compound & symmetry & case & functional & Te–neighbour distance averaged over the 6 closest atoms [Å] & Se–neighbour distance averaged over the 6 closest atoms [Å] \\
\hline
Pb2Mg2Sn2Te3Se3 & Pc & 2 + 2 superlattice & GGA-PBEsol & 3.103 & 2.980 \\